* monoclinic Cu6Ag6RuCo3 (Pm, no. 6), under uniaxial strain of +1% in the [100] direction, other dimensions fixed: HISS computed bandgap 0.00 eV
* trigonal ZrV4S10 (P-3m1, no. 164): TASK computed bandgap 0.00 eV
* monoclinic Bi3SbSe2Te4 (Pm, no. 6), (010) plane strained biaxially by +2%, remaining dimensions unchanged: r2SCAN+D3(BJ) computed bandgap 0.54 eV
* orthorhombic Ga2BN3 (Imm2, no. 44): GW (G0W0 from HSE06) computed bandgap 4.53 eV
* monoclinic ZnBaGeS4 (P21/m, no. 11): r²SCAN computed bandgap 2.28 eV
* tetragonal BaSb2Nb2O9 (I4/mmm, no. 139): vdW-DF computed bandgap 1.42 eV
* monoclinic Pb2Li2Se3 (C2/m, no. 12): HSE06 computed bandgap 0.95 eV
* rhombohedral Zn3Hg3CdTe7 (R3m, no. 160), -2.4% (0001) biaxial strain: r²SCAN computed bandgap 0.28 eV
* orthorhombic SnH3Br (Pmn21, no. 31): GLLB-SC computed bandgap 6.31 eV
* trigonal ReSnS4 (P3m1, no. 156): LDA computed bandgap 0.00 eV
* rhombohedral Al5P2AsSb2 (R3m, no. 160), R3m atomic arrangement with 29% mixed pairs: M06 computed bandgap 1.78 eV
* SnS2, two-dimensional crystal, +3% equibiaxial in-plane strain: PBEsol computed bandgap 1.59 eV
* rhombohedral Sn2Ge5Se7 (R-3m, no. 166): TASK (remark: doubtful: so small a gap may close between the k-points) computed bandgap 0.07 eV
* LaAlTeSe (Pm): PBEsol computed bandgap 0.26 eV
* trigonal IrSr6O (P-31m, no. 162), +1.6% [0001] uniaxial strain: vdW-DF3-opt2 computed bandgap 0.00 eV
* cubic Mn3Si (Fm-3m, no. 225), +1% [111] uniaxial strain: LDA computed bandgap 0.00 eV [experiment: unstrained Mn3Si (Fm-3m): band gap 0 eV (metallic, no gap)]
* tetragonal AlPt2 (I4/mmm, no. 139): OFR2 computed bandgap 0.00 eV
* tetragonal GaK3F6 (I4/m, no. 87), lattice parameters set to K3AlF6 values: HSE06 computed bandgap 8.50 eV
* tetragonal CdSr4S5 (I4/mmm, no. 139): HSE06 computed bandgap 2.44 eV
* wurtzite-stannite SnZnCu2S4, (010) plane strained biaxially by +2.4%, remaining dimensions unchanged: HSE06 computed bandgap 1.28 eV
* Ti3C2Si (P63/mmc), +1% biaxial strain in the (10-10) plane: r²SCAN computed bandgap 0.00 eV [experiment: unstrained Ti3C2Si (P63/mmc): band gap 0 eV (a metal, no gap)]
* orthorhombic Ga2Sn5ZrO2 (Amm2, no. 38): HSE06 computed bandgap 0.00 eV
* rhombohedral VCr3MgS8 (R3m, no. 160): HSE12 computed bandgap 0.74 eV
* orthorhombic IrF4 (Fdd2, no. 43), 7.5 GPa: HSE06 computed bandgap 1.67 eV